DFT-r2SCAN gives Cd2HgSSe2 [No. 44] a me* of 0.06 m₀.